First-principles data

compound & space group & functional & electron MFP at 300 K from r²SCAN [nm] \\
\hline
Mg2HfIr2Ag & P4/mmm & phonons alone in r²SCAN, at 300 K & 21.4 \\
HoIr3B2 & P6/mmm, hexagonal & phonons alone in r²SCAN, at 300 K & 4.2 \\
Pd3Au2Cd & Cmmm, orthorhombic & phonons alone in r²SCAN, at 300 K & 49.8 \\
RbAg3Au2 & Cmcm, orthorhombic & phonons alone in r²SCAN, at 300 K & 20.7 \\
ordered Hf0.5Ti0.5B2 & P6/mmm, hexagonal & phonons alone in r²SCAN, at 300 K & 37.3 \\
HfSiTe & P4/nmm, tetragonal & phonons alone in r²SCAN, at 300 K & 17.2 \\
beta1-V2H & - & phonons alone in r²SCAN, at 300 K & 3.9 \\
hexagonal WC & P-6m2, hexagonal & phonons alone in r²SCAN, at 300 K & 25.0 \\
Ti2NbSi & Cmcm, orthorhombic & phonons alone in r²SCAN, at 300 K & 4.2 \\
MgCu2Ge & P63/mmc, hexagonal & phonons alone in r²SCAN, at 300 K & 8.3 \\
ZrGa2 & Cmmm, orthorhombic & phonons alone in r²SCAN, at 300 K & 9.6 \\
MgNbB4 & P6/mmm & phonons alone in r²SCAN, at 300 K & 7.6 \\
La2RuIrB2 & P21, monoclinic & phonons alone in r²SCAN, at 300 K & 2.6 \\
Ni2Be3Si & R3m, rhombohedral & phonons alone in r²SCAN, at 300 K & 8.5 \\
Hf2TlC & P63/mmc & phonons alone in r²SCAN, at 300 K & 18.1 \\
La4InS3 & Pm-3m, cubic & phonons alone in r²SCAN, at 300 K & 18.1 \\
ordered HfGe0.5Si0.5Te & Pccm, orthorhombic & phonons alone in r²SCAN, at 300 K & 17.1 \\
Ti3B2C2 & R-3m, rhombohedral & phonons alone in r²SCAN, at 300 K & 26.8 \\
LuAg4 & I4/m & phonons alone in r²SCAN, at 300 K & 19.3 \\
Ti5Al2C3 & R-3m, rhombohedral & phonons alone in r²SCAN, at 300 K & 12.2 \\
ZrIn2 & I41/amd, tetragonal & phonons alone in r²SCAN, at 300 K & 10.7 \\
Y5HfN6 & C2/m & phonons alone in r²SCAN, at 300 K & 14.7 \\
Ti4Ag9C3 & P-3m1, trigonal & phonons alone in r²SCAN, at 300 K & 18.8 \\
Tb2GeSiH2 & Amm2 & phonons alone in r²SCAN, at 300 K & 14.7 \\